Computed values

Compound  Space group  Case  Method  Remark  Result  experiment
Mn₂Al₂Si  P3̄m1, #164  -  HSE06  doubtful  shear modulus (Hill average) 38.97 GPa; Young's modulus (Hill average) 98.93 GPa; elastic constant C11 143.0 GPa; elastic constant C12 69.33 GPa; elastic constant C13 9.20 GPa; elastic constant C33 182.6 GPa  -
As₂Te₃  Pnma, #62  -  HSE06+D3(BJ)  -  theoretical band gap 0.50 eV  As2Te3 (C2/m): band gap = 1.0 eV (298 K)
Hf2AlC MAX phase  P63/mmc  -  r²SCAN+SOC  -  energy of formation -0.80 eV per atom  -
Ti₃Cr₂C₂N₃  I4mm, #107  -  PET-OMat-S (machine-learned potential)  -  lowest optical phonon at the zone centre (negative if imaginary) 74.92 cm⁻¹  -
Cd4SSeTe2  P-4m2  -  Stillinger-Weber (force field)  -  elastic constant C44 30.51 GPa; Poisson's ratio (Hill average) 0.276; longitudinal speed of sound in a polycrystal 3.808 km/s; transverse speed of sound in a polycrystal 2.118 km/s; elastic Debye temperature 226.1 K  -
Zn₂V₃MnO₈  R3̄m, #166  (0001) biaxial strain, ε = -1.5%  r2SCAN  -  theoretical band gap 0.00 eV  -
LuTaO₄  Cmc2₁, #36  -  MACE-MPA-0 (machine-learned potential)  -  shear modulus (Hill average) 63.27 GPa; Young's modulus (Hill average) 163.9 GPa; Poisson's ratio (Hill average) 0.295; longitudinal speed of sound in a polycrystal 5.007 km/s; transverse speed of sound in a polycrystal 2.698 km/s; elastic Debye temperature 377.8 K  -
SrCaPdNiAs4  P1  -  MACE-MPA-0 (machine-learned potential)  -  volume 20.7 Å³ per atom  -